When wurtzite-type ZnO ((0001)-oriented film, +3% biaxial strain) is calculated with PBEsol (remark: the same calculation in r2SCAN+rVV10 missed its lab check), the optical dielectric constant normal to the c-axis is 5.36 and the high-frequency dielectric constant parallel to the c axis is 5.27. We ran PBEsol on diffusion of the interstitial H along the Σ13 (510)[001] symmetric tilt grain boundary in rock-salt TiN (remark: not checked against measurements) and found that its E_segr vs the same defect in bulk TiN (<0 = bound) is -2.76 eV.